Q: What does r²SCAN give for Ga$_{2}$Se$_{2}$S (Cc, no. 9) (remark: signs depend on the cell's orientation)?
A: The piezoelectric stress coefficient (e11) is 0.17 C/m², the piezoelectric stress coefficient (e12) is 0.04 C/m², the piezoelectric stress coefficient (e13) is -0.06 C/m², the piezoelectric stress coefficient (e15) is 0.07 C/m², the piezoelectric stress coefficient (e24) is 0.09 C/m² and the piezoelectric stress coefficient (e26) is 0.05 C/m².

Task: estimate the r2SCAN+rVV10 and r2SCAN result for Ag2GeTeS2 (Imm2) (remark: signs depend on the cell's orientation).
Answer: piezoelectric stress coefficient (e15) -0.09 C/m², piezoelectric stress coefficient (e24) 0.32 C/m², piezoelectric stress coefficient (e31) -0.20 C/m², piezoelectric stress coefficient (e32) 0.32 C/m² and piezoelectric stress coefficient (e33) 0.14 C/m²